DFT results

formula & symmetry & system & theory & m$_e$* [m_0] \\
\hline
InGaSeTe & R3m & - & LDA (VWN) & 0.07 \\
Ba$_2$TeS & P4/mmm & - & LDA & 0.34 \\
molybdenum tungsten sulfide MoW$_3$S$_8$ & R3m & isolated sheet, 2-layer & PBE+D3(BJ) & 0.75 \\
Pb2SO & Pmc21 & - & rVV10 & 0.43 \\
aluminum indium tungsten oxide Al$_3$In$_3$WO$_{12}$ & R3 & - & r²SCAN & 0.39 \\
InGaN2 & Pmc21 & - & LDA & 0.09 \\
In2GaAl2P5 & R3m & - & r2SCAN+SOC & 0.15 \\
BiSbSeTe$_2$ & R3m & - & RPBE+D3 & 0.16 \\